DFT results

bare α-Al2O3(0001), surface Al atom (bonded to 3 O, and to I of the adsorbate; 0.5 Å above the adsorbate-free surface's top heavy atom) beside reacted HfI4 (split into HfI3 (on Al and O) and I (on Al)), coverage 0.73 per nm²
functional: r2SCAN+rVV10
remark: other products may be lower
Al-O bond length (min): 1.75 Å
maximum Al–O bond length: 1.76 Å
Al–I bond length to the adsorbate: 2.55 Å